First-principles data

crystal & space group & theory & remark & result \\
\hline
rhombohedral trifluoride-type AlF$_3$(10−10) covered by Bi(0001) & - & r²SCAN+rVV10 & - & interfacial separation 2.53 Å \\
Pm-3m TiRu(100) on I4/mcm Co2B(110) & - & r²SCAN+rVV10 & - & interface separation energy 5.03 J/m2; closest atomic contact across the interface 2.08 Å \\
P4/mmm NbIr(101) contact to Pnma Sr$_2$Sn(100) & - & r²SCAN+rVV10 with HSE06 band edges & this method failed a lab check: a barrier's change between two metals on one substrate & n-type Schottky barrier height 0.527 eV; p-type Schottky barrier height 0.000377 eV \\
Ga$_2$MgEr$_2$(211) & P4/mbm & DFT (r2SCAN) & - & γ$_{surf}$ 1.3 J/m2 \\
vertical GaTe/phosphorene heterostructure of monolayers & - & HSE06 with r²SCAN's spin-orbit shift & - & computed band gap of the bottom layer 1.55 eV; computed band gap of the top layer 2.11 eV \\
R-3m NaScO$_2$(10-14) deposited on R3m InGaZnO$_4$(11-20) & - & r²SCAN+rVV10 with HSE06 band edges & - & valence band offset E$_v$(film) − E$_v$(substrate) -0.290 eV; conduction band offset E$_c$(film) − E$_c$(substrate) 2.51 eV \\
ordered GeTe$_{0.8}$Se$_{0.2}$ & I4/mmm & r²SCAN+rVV10 & - & ρ 6.24 g/cm³; formation energy ΔE$_{cp}$ relative to the most competing phases 70 meV per atom; cohesion energy 3.34 eV/atom \\
Im-3m Nb(100)/Fm-3m PbPo(100) stack & - & r²SCAN+rVV10 & this method failed a lab check: work of separation & interface separation energy 2.37 J/m2 \\